Mo3S7TaTe [P3m1, no. 156] by r²SCAN+D3(BJ)-ATM => DOS near EF (about ±0.4 eV) 0.214 states/eV per atom
Heusler Co2GaMn [Fm-3m, no. 225], Cd at the Mn position, 1/8 substitution by r²SCAN => DOS near EF (about ±0.4 eV) 0.797 states/eV per atom, spin polarization around the Fermi energy -8.30 %, largest local magnetic moment (spin contribution) 3.138 Bohr magnetons
Co2NiAl [R3m] by optPBE-vdW => DOS near EF (about ±0.4 eV) 1.069 states/eV per atom, spin polarization around the Fermi energy -39.64 %, largest local magnetic moment (spin contribution) 1.607 Bohr magnetons
Pd3S4 [Fd-3m, no. 227], Se at the S position, 1/32 substitution by HISS => DOS near EF (about ±0.4 eV) 0.162 states/eV per atom
Ag4Cu3 [I4mm, no. 107] by HSE03 => DOS near EF (about ±0.4 eV) 0.241 states/eV per atom
Al2CrCuIr2Zr2 [P-4m2, no. 115], neutral antisite Cr on the Cu sublattice, supercell of 32 atoms by r²SCAN+rVV10 => DOS near EF (about ±0.4 eV) 0.317 states/eV per atom, spin polarization around the Fermi energy 54.30 %, M_tot per cell 16.98 Bohr magnetons, largest local magnetic moment (spin contribution) 3.480 Bohr magnetons
CrV4W3 [P4/mmm, no. 123] by MS-PBEl => DOS near EF (about ±0.4 eV) 0.923 states/eV per atom
Al3As2In3N4 [Cm, no. 8] by HSE => DOS near EF (about ±0.4 eV) 0.053 states/eV per atom
Li3O8Ti4 [C2/m, no. 12] by MS2 => DOS near EF (about ±0.4 eV) 0.234 states/eV per atom
WMo5N6 [R32] by EV93 => DOS near EF (about ±0.4 eV) 0.570 states/eV per atom
Mn4Pd5Ag [P4/mmm], Fe substituting for Mn (next to 1 Ag, 5 Mn and 8 Pd), 12.5% Fe by r²SCAN-L (remark: not the ground state) => DOS near EF (about ±0.4 eV) 0.450 states/eV per atom, spin polarization around the Fermi energy -43.61 %, M_tot per cell 35.04 Bohr magnetons, largest local magnetic moment (spin contribution) 4.080 Bohr magnetons
Sb3SnTe4Y8 [R-3m, no. 166] by optB88-vdW => DOS near EF (about ±0.4 eV) 0.367 states/eV per atom
Ba2Sn3Zn6 [P31m, no. 157] by HSE => DOS near EF (about ±0.4 eV) 0.219 states/eV per atom
CoPt2 [P-62m, no. 189], Ni at the Pt position (12-fold site), 1/18 substitution by GGA-PBEsol => DOS near EF (about ±0.4 eV) 1.168 states/eV per atom, M_tot per cell 25.14 Bohr magnetons, largest local magnetic moment (spin contribution) 2.039 Bohr magnetons
Co7Ge3NiSi [Pm, no. 6], Ga at the Ge position (site 3 of 3), 1/6 substitution by TM => DOS near EF (about ±0.4 eV) 0.851 states/eV per atom, spin polarization around the Fermi energy -19.35 %, M_tot per cell 8.528 Bohr magnetons, largest local magnetic moment (spin contribution) 0.891 Bohr magnetons
In3Pt2 [P-3m1, no. 164], Be at the In position (11-fold site), 1/18 substitution by SCAN => DOS near EF (about ±0.4 eV) 0.223 states/eV per atom